First-principles data

Q: What does HSE06 give for a (001) film of Cr2 O6 Te1 (~9 Å thick)?
A: The net moment is 0.44 μB/atom.

Task: estimate the r2SCAN result for a (110) film of Al1 Co1 Ti1 V1 (approx. thickness 8 Å, Ga instead of the outermost Al) (remark: doubtful).
Answer: net moment 0.75 μB/atom

Task: estimate the PBEsol result for the (110) facet of Co2 Ni1 in No. 139 (film 5.2 angstroms in thickness).
Answer: net moment 1.46 μB/atom

Q: What does HSE06 give for the (110) surface of ScFeAl2 in P4/mmm (6.2 Å film)?
A: The net moment is 0.70 μB/atom.